DFT-r2SCAN predicts that CaCuGa in Pnma has a net magnetic moment μ of 0.00 μ_B/atom.